Simulation summary

* Ag2F8PdSn [P-1], conduction-band electrons: HSE06 + spin-orbit coupling Seebeck coefficient at 300 K (doping 1e+18 per cm³) -623 μV/K, Seebeck coefficient at 300 K (doping 1e+19 per cm³) -428 μV/K, Seebeck coefficient at 300 K (doping 1e+20 per cm³) -254 μV/K, Seebeck coefficient at 300 K (doping 1e+21 per cm³) -115 μV/K
* NiSiTe [Pca21], hole carriers: r2SCAN + spin-orbit coupling (remark: The undoped crystal's own electrons and holes change the coefficient by 10 μV/K or more up to 10²¹ per cm³ at 300 K, up to 10²¹ at 600 K and up to 10²¹ at 900 K, and the second set's often at heavier doping and lower temperature too. Those values hang on the overlap, and on giving electrons and holes the same relaxation time. r2SCAN can close a real gap. HSE06 gives these bands no gap) Seebeck coefficient at 300 K (doping 1e+18 per cm³) 41 μV/K, Seebeck coefficient at 300 K (doping 1e+19 per cm³) 41 μV/K, Seebeck coefficient at 300 K (doping 1e+20 per cm³) 44 μV/K, Seebeck coefficient at 300 K (doping 1e+21 per cm³) 48 μV/K